Computed values

r²SCAN gives PrPtSb (space group #186) a superconducting critical temperature Tc at μ* = 0.10 without 4f magnetic moments of 0.00 K and a superconducting critical temperature Tc at μ* = 0.16 without 4f magnetic moments of 0.00 K. r2SCAN+SOC predicts that electrons as charge carriers in SrGaNbO₅ (space group #15) has a maximum S²σ/τ at room temperature of 12 ×10¹⁰ W/(m K² s), a maximum S²σ/τ at 600 K of 36 ×10¹⁰ W/(m K² s) and a maximum S²σ/τ at 900 K of 54 ×10¹⁰ W/(m K² s). r²SCAN gives fluorite-type PtSn2 (space group Fm-3m) a temperature coefficient of resistivity at room temperature of 0.34 % per K, an electrical resistivity at 77 K of 2.4 uOhm cm, a resistivity of a 8 nm nanowire along the most favorable of the three axes at room temperature of 23 uOhm cm, a current-weighted electron mean free path at room temperature of 14 nm, a transport relaxation time τtr (Drude model, 300 K) of 12 fs and a κe (Wiedemann–Franz, 300 K) of 63 W/(m·K). r2SCAN+SOC gives Rb2Te5 (space group C2/m) (remark: The undoped crystal's own electrons and holes change the coefficient by 10 μV/K or more up to 10¹⁸ per cm³ at 600 K and up to 10¹⁹ at 900 K, and the second set's often at heavier doping and lower temperature too. Those values, of which some even have their sign reversed, hang on the gap, and on giving electrons and holes the same relaxation time. r2SCAN usually makes a gap too narrow. HSE06 gives these bands a gap of 0.76 eV) a Seebeck coefficient S of the undoped material at room temperature along the principal axis of lowest conductivity of 408 μV K⁻¹, a Seebeck coefficient S of the undoped material at 600 K along the principal axis of lowest conductivity of 266 μV K⁻¹ and a Seebeck coefficient S of the undoped material at 900 K along the principal axis of lowest conductivity of 227 μV K⁻¹.